CuNb2O6, slab model of the (100) surface, approximately 11 Å thick, indexed in the ordered unit cell, with Se on the outermost O sites | PBEsol+DMFT | theoretical band gap Eg 0.00 eV
L12 AuCu3 (space group Pm-3m) | N12 | mean density of states in a window of roughly ±0.4 eV centred on EF 0.276 states/eV per atom
K2CuNbSe4 (space group Fddd), (010) surface, 16.7 Å film | DFT (PBEsol) | electron affinity (EA) 3.58 eV
Ni3Cu (space group No. 166) | PBEsol+DMFT | theoretical band gap Eg 0.00 eV
TiAl3-type VPd3(100) slab, 3.8 Å thick film | PBEsol+SOC (remark: not the ground state) | γ_surf 2.09 J m⁻²
HfZrBi (space group No. 107) | HSE06 hybrid DFT (remark: doubtful: it includes the strain energy of another functional's geometry) | ΔEf -0.31 eV per atom
FeAl (space group No. 74), neutral Al vacancy (VAl), 36 atoms/cell | PBEsol+DMFT | maximum long-time d-shell magnetic moment in the paramagnetic phase 1.502 μ_B | largest instantaneous d-shell magnetic moment 2.165 μ_B
Heusler NbCo2Al (space group Fm-3m), (110) surface, 4.2 Å film | DFT (PBEsol) | mean density of states in a window of roughly ±0.2 eV centred on EF 1.191 states/eV per atom | largest local magnetic moment (spin contribution) 0.000 μ_B
Pd4AuSn (space group C2/m) | PET-OMAD-S (machine-learned potential) | B0 171 GPa
V2MoSi (space group No. 131) | r2SCAN+D3(BJ)-ATM (remark: doubtful: the average over energy may be far from the value at the Fermi level itself, and can even change the other way) | mean density of states in a window of roughly ±0.4 eV centred on EF 0.743 states/eV per atom
Bi3Sb3Se2Te7 (space group No. 1), neutral Se self-interstitial (Se_i), 30 atoms/cell | r2SCAN+D3(BJ) | maximum host-atom displacement Δr_max 1.505 Å
Cu2CdGeTe4 (space group I-42m), Re substituting for Cd, 1 in 4 | HSE06 hybrid DFT (remark: doubtful: it includes the strain energy of another functional's geometry) | ΔE_sub 3.96 eV
BaCuBiTe3 (space group No. 2) | HSE06 hybrid DFT | theoretical largest spacing between adjacent energy levels near the Fermi level 1.180 eV | theoretical energy gap between occupied and unoccupied states 1.180 eV
WPt2Ni (space group No. 139) | rev-vdW-DF2 | mean density of states in a window of roughly ±0.2 eV centred on EF 0.711 states/eV per atom | mean magnitude of the group velocity on the Fermi surface 3.399 10⁵ m/s
Y2CuTe(110) slab (space group No. 63), 7.9 Å thick film | TASK | theoretical band gap Eg 0.00 eV
Mg4RhPd2Au (space group R-3m), (11-20) surface, 11.1 Å film | DFT (PBEsol) | WF 4.22 eV
SrLaIr2Ga2(11-20) slab (space group No. 164), 4.3 Å thick film | vdW-DF-cx | WF 2.76 eV
CaRuCoSi2 (space group I-4m2) | r2SCAN meta-GGA | mean density of states in a window of roughly ±0.2 eV centred on EF 0.528 states/eV per atom
InAlS2Se (space group No. 36), isolated sheet, 2 layers thick | revTPSS | theoretical band gap Eg 2.15 eV
Ba2Pd6CuP (space group No. 166) | PET-OMat-S (machine-learned potential) (remark: without LO-TO splitting) | top zone-centre optical mode 385 1/cm
CaNiAl, slab model of the (010) surface, approximately 8 Å thick, indexed in the ordered unit cell, with Pt on the outermost Ni sites | HSEsol | mean density of states in a window of roughly ±0.2 eV centred on EF 0.335 states/eV per atom
VBiO3 (space group No. 62) | r2SCAN meta-GGA | atomic volume 12.0 Å³/atom
fergusonite YNbO4 (space group No. 15), Hf-for-Nb substitution (HfNb), sublattice concentration 1/4 | DFT (PBEsol) (remark: doubtful: the moment doesn't fit the electron count, so bands are partly filled on this k-mesh) | net magnetic moment of the simulation cell (spin only) 0.889 μ_B | largest local magnetic moment (spin contribution) 0.177 μ_B
NiB (space group Cmcm), neutral He interstitial, 24-atom cell, B-rich | r2SCAN meta-GGA | formation energy E_f 6.03 eV